{"formula": "HfO2", "sg": "Pca21", "case": "C on O's site next to Si on Hf's site, charge +1, spin 1/2, on the O site with 4 Hf at a mean 2.18 Å, about C1 symmetry, nucleus: O with 1 C at 1.43 Å and 3 Hf at 2.13 to 2.36 Å, 1.43 Å from the atom with the most spin", "xc": "PBEsol on HSE06 geometries", "remark": "the electron may be partly the host's own", "¹⁷O A_iso [MHz]": -2.64, "¹⁷O dipolar hyperfine coupling T (A∥ = a_iso + 2T) [MHz]": -15.3, "e²qQ/h for ¹⁷O [MHz]": -6.93, "atomic spin population (Voronoi partitioning) [electrons]": 0.094}
{"formula": "sapphire (Al2O3)", "case": "complex of C incorporated on the Al sublattice and an Al vacancy, charge +3, spin 5/2, about C1 symmetry, nucleus: O with 4 Al at 1.87 to 1.98 Å, 9.23 Å from the atom with the most spin", "xc": "PBEsol on HSE06 geometries", "¹⁷O A_iso [MHz]": -3.49, "¹⁷O dipolar hyperfine coupling T (A∥ = a_iso + 2T) [MHz]": -5.05, "e²qQ/h for ¹⁷O [MHz]": 3.05, "atomic spin population (Voronoi partitioning) [electrons]": 0.160}